Calculated properties

At the PBEsol level, AlScO3 [R32] shows an elastic stiffness constant C13 of 128.9 GPa, an elastic stiffness constant C33 of 318.5 GPa and an elastic stiffness constant C44 of 103.1 GPa. At the PET-OMat-S (machine-learned potential) level, an ultrathin sheet of CoCr3S4Br4 shows an E_mix (reference: CrSBr and CoSBr sheets of the same type) of 24.54 meV/atom. At the PBEsol level, Re3N [P-6m2] shows a computed electronic band gap of 0.00 eV. At the HSEsol level, a (11-20)-oriented CdPbSeTe surface [R3m] (6.4 Å slab) shows a conduction band minimum below the vacuum level of 3.18 eV.